{"formula": "RbSnClF2", "sg": "Cm", "xc": "r2SCAN+rVV10", "electron effective mass m* [m_0]": 0.74}
{"formula": "rubidium bismuth chromium iodide RbBiCrI₆", "sg": "C2, no. 5", "xc": "r2SCAN+U+rVV10", "electron effective mass m* [m_0]": 8.60}
{"formula": "europium lutetium fluoride EuLuF₅", "sg": "C2/c, no. 15", "xc": "DFT-r2SCAN", "electron effective mass m* [m_0]": 0.59}
{"formula": "iron(II) pyrophosphate", "sg": "C2/m, no. 12", "xc": "r2SCAN+U", "electron effective mass m* [m_0]": 19.00}
{"formula": "potassium lead zinc chloride K₂PbZnCl₆", "sg": "R3̄, no. 148", "xc": "r2SCAN+rVV10", "electron effective mass m* [m_0]": 0.50}
{"formula": "ordered Cs₀.₆₂₅Rb₀.₃₇₅F", "sg": "R3̄m, no. 166", "xc": "DFT-r2SCAN", "electron effective mass m* [m_0]": 0.45}
{"formula": "lanthanum gallium chromium oxide La₃Ga₂CrO₉", "sg": "P3̄m1, no. 164", "xc": "r2SCAN+U", "electron effective mass m* [m_0]": 0.66}
{"formula": "V₂MgO₂F₈", "sg": "C2/m, no. 12", "xc": "r2SCAN+rVV10", "electron effective mass m* [m_0]": 18.00}
{"formula": "Rb3NaPb4", "sg": "Cmcm", "xc": "DFT-r2SCAN", "electron effective mass m* [m_0]": 0.29}
{"formula": "TlErGeBr6", "sg": "P312", "xc": "r2SCAN+rVV10", "electron effective mass m* [m_0]": 1.20}
{"formula": "CsMnBi intermetallic", "sg": "P4/nmm, no. 129", "xc": "r2SCAN+rVV10", "electron effective mass m* [m_0]": 0.44}
{"formula": "BiAcOS₂", "sg": "P4/nmm, no. 129", "xc": "DFT-r2SCAN", "electron effective mass m* [m_0]": 0.23}